Computed values

Calculations on the (Mg(Zn) + Li(Zn)) complex in wurtzite ZnO (space group #186) (charge 0, spin 1/2, about Cs symmetry, nucleus: Zn with 4 O at 1.93 to 2.02 Å, 2.02 Å from the atom with the most spin) with r2SCAN on HSE06 geometries (remark: the isotropic part lacks core polarization) yield an a_iso(⁶⁷Zn) of -14.3 MHz and an axial component (A∥ − A_iso)/2 of the ⁶⁷Zn hyperfine tensor of 2.38 MHz.